## Al(CH$_{3}$)I$_{2}$* → Al(CH$_{3}$)I* + I* on the Al-terminated Al$_{3}$Ti(110) surface
rev-vdW-DF2 results
remark: this method puts whole depositions too far uphill
surface reaction energy ΔE, each adsorbate in its own cell: 0.03 eV

## the reaction Mo(NH3)(OH)* → MoO(NH3)* + H* on Mo/N-terminated β-Mo2N(001)
rev-vdW-DF2 results
remark: this method puts whole depositions too far uphill
surface reaction energy ΔE, each adsorbate in its own cell: -0.70 eV